{"compound": "monoclinic hafnium oxide", "space_group": "P2₁/c", "system": "Sc–Zr complex (Sc_Hf–Zr_Hf), charge +1, spin 1, about C1 symmetry, nucleus: O with 1 Sc at 2.16 Å and 2 Hf at 2.16 to 2.23 Å, with the most spin", "method": "DD-PBE0 on HSE06 geometries", "Fermi contact hyperfine coupling a_iso of ¹⁷O [MHz]": -21.1, "axial component of the ¹⁷O hyperfine tensor, (A∥ − A_iso)/2 [MHz]": -59.8, "eQV_zz/h at the ¹⁷O nucleus [MHz]": -14.2, "spin density integrated over the atom's Voronoi cell [electrons]": 0.803}
{"compound": "monoclinic zirconia", "system": "Ge–La complex (Ge_Zr–La_Zr), charge 0, spin 1/2, about C1 symmetry, nucleus: O with 3 Zr at 2.13 to 2.18 Å and 1 O at 2.15 Å, with the most spin", "method": "DD-PBE0 on HSE06 geometries", "remark": "a lower, rearranged state exists", "Fermi contact hyperfine coupling a_iso of ¹⁷O [MHz]": -61.8, "axial component of the ¹⁷O hyperfine tensor, (A∥ − A_iso)/2 [MHz]": -88.5, "eQV_zz/h at the ¹⁷O nucleus [MHz]": -8.03, "spin density integrated over the atom's Voronoi cell [electrons]": 0.545}
{"compound": "alpha-Al2O3", "space_group": "R-3c", "system": "F on O's site next to Zn on Al's site, charge -1, spin 1/2, about C1 symmetry, nucleus: O with 4 Al at 1.85 to 2.02 Å, 3.1 Å from the atom with the most spin", "method": "r²SCAN on HSE06 geometries", "remark": "this charge is never the stable one; in a test radical the isotropic part was over 25% off the all-electron value", "Fermi contact hyperfine coupling a_iso of ¹⁷O [MHz]": -114, "axial component of the ¹⁷O hyperfine tensor, (A∥ − A_iso)/2 [MHz]": -6.60}
{"compound": "HfSiO₄ (hafnium silicate)", "space_group": "I4₁/amd", "system": "Sn substitutional on Hf, charge +1, spin 1/2, about C1 symmetry, nucleus: O with 1 Si at 1.66 Å and 1 Hf at 2.12 Å, with the most spin", "method": "PBEsol on HSE06 geometries", "Fermi contact hyperfine coupling a_iso of ¹⁷O [MHz]": -28.5, "axial component of the ¹⁷O hyperfine tensor, (A∥ − A_iso)/2 [MHz]": -60.1, "eQV_zz/h at the ¹⁷O nucleus [MHz]": -5.45, "spin density integrated over the atom's Voronoi cell [electrons]": 0.390}